Computed values

Task: estimate the r2SCAN result for a dilute Si solute in Fe3Co7 (space group C2/m).
Answer: enthalpy of dissolution per Si atom -0.94 eV, heat of solution of silicon at its solubility limit 0.28 eV and volume change per Si solute atom -0.8 Å^3

Q: What does r2SCAN give for dilute-limit Si incorporation in orthorhombic Co4Ir3 (space group Immm, orthorhombic)?
A: The enthalpy of dissolution per Si atom is -1.16 eV, the heat of solution of silicon at its solubility limit is 0.54 eV and the volume change per Si solute atom is 0.2 Å^3.

Task: estimate the r2SCAN result for dilute-limit Si incorporation in hexagonal Ru7B3 (space group P6_3mc, hexagonal).
Answer: enthalpy of dissolution per Si atom -0.53 eV, heat of solution of silicon at its solubility limit 0.79 eV and volume change per Si solute atom -1.8 Å^3

Task: estimate the r2SCAN result for dilute-limit Si incorporation in orthorhombic FeCo2B (space group Pnma, orthorhombic).
Answer: enthalpy of dissolution per Si atom -0.08 eV, heat of solution of silicon at its solubility limit 1.14 eV and volume change per Si solute atom -1.0 Å^3

Task: estimate the r2SCAN result for a dilute Si solute in ScHf6N (space group C2/c).
Answer: enthalpy of dissolution per Si atom -0.46 eV, heat of solution of silicon at its solubility limit 1.90 eV and volume change per Si solute atom -11.6 Å^3